We ran r²SCAN on YPdAg [Cmcm, no. 63] and found that its ε1 at 633 nm is -6.3 and its imaginary part of the dielectric function at 633 nm is 9.5.
We ran r²SCAN on LaCu5P3 [Cmcm, no. 63] and found that its ε1 at 633 nm is 13 and its imaginary part of the dielectric function at 633 nm is 17.
We ran r²SCAN on tetragonal palladium oxide [P42/mmc, no. 131] and found that its ε1 at 633 nm is 8.5 and its imaginary part of the dielectric function at 633 nm is 12.
We ran r²SCAN on YAu2Sn2 [P21/m, no. 11] and found that its ε1 at 633 nm is -4.3 and its imaginary part of the dielectric function at 633 nm is 23.
When Y2MnAg [P4/mmm, no. 123] is calculated with r²SCAN, the ε1 at 633 nm is -5.1 and the imaginary part of the dielectric function at 633 nm is 7.8.
We ran r²SCAN on Ba3Au4Sn4 [Immm, no. 71] and found that its ε1 at 633 nm is -5.3 and its imaginary part of the dielectric function at 633 nm is 12.
We ran r²SCAN on TiNbCP [P63mc] and found that its ε1 at 633 nm is 3.5 and its imaginary part of the dielectric function at 633 nm is 19.
We ran r²SCAN on Fe2CoPd3 [Cmmm, no. 65] and found that its ε1 at 633 nm is -7.2 and its imaginary part of the dielectric function at 633 nm is 25.
We ran r²SCAN on Ca2Rh2ZnSn3 [Cm, no. 8] and found that its ε1 at 633 nm is -1.2 and its imaginary part of the dielectric function at 633 nm is 13.
When EuCoOSe [P63mc, no. 186] is calculated with r²SCAN, the ε1 at 633 nm is 3.7 and the imaginary part of the dielectric function at 633 nm is 2.4.
When BaLaAuSi3 [Fmmm, no. 69] is calculated with r²SCAN, the ε1 at 633 nm is 9.7 and the imaginary part of the dielectric function at 633 nm is 18.
When La4Sb2AsN2 [C2/m] is calculated with r2SCAN+rVV10, the ε1 at 633 nm is 7.5 and the imaginary part of the dielectric function at 633 nm is 4.1.
We ran r²SCAN on Sr2IrAl3 [P63/mmc, no. 194] and found that its ε1 at 633 nm is 5.2 and its imaginary part of the dielectric function at 633 nm is 16.
We ran r2SCAN+U on Ti4CO5 [C2/m, no. 12] and found that its ε1 at 633 nm is 1.6 and its imaginary part of the dielectric function at 633 nm is 4.1.
We ran r²SCAN on V2CrCo [P4/mmm] and found that its ε1 at 633 nm is 15 and its imaginary part of the dielectric function at 633 nm is 27.
We ran r²SCAN on SrIr3Zn2 [P6/mmm, no. 191] and found that its ε1 at 633 nm is -9.4 and its imaginary part of the dielectric function at 633 nm is 27.
When CoGa3 [Cmcm, no. 63] is calculated with r²SCAN, the ε1 at 633 nm is 16 and the imaginary part of the dielectric function at 633 nm is 40.
When La2RhZn3Ga4 [P-4m2] is calculated with r²SCAN, the ε1 at 633 nm is -7.7 and the imaginary part of the dielectric function at 633 nm is 21.
When Ba4AgZr3O12 [Im-3m, no. 229] is calculated with r²SCAN, the ε1 at 633 nm is 1.6 and the imaginary part of the dielectric function at 633 nm is 2.5.
We ran r²SCAN on Ga3Al2 [P-1, no. 2] and found that its ε1 at 633 nm is -61 and its imaginary part of the dielectric function at 633 nm is 21.
When CoRuAl2 [P4/mmm, no. 123] is calculated with r²SCAN, the ε1 at 633 nm is 4.5 and the imaginary part of the dielectric function at 633 nm is 15.
When Sc3OsC4 [C2/m, no. 12] is calculated with r²SCAN, the ε1 at 633 nm is 5.3 and the imaginary part of the dielectric function at 633 nm is 16.
We ran r2SCAN+rVV10 on Mg3GaBi2 [C2/m] and found that its ε1 at 633 nm is 8.7 and its imaginary part of the dielectric function at 633 nm is 34.
When YRh2GeSi [I4mm, no. 107] is calculated with r²SCAN, the ε1 at 633 nm is -1.4 and the imaginary part of the dielectric function at 633 nm is 17.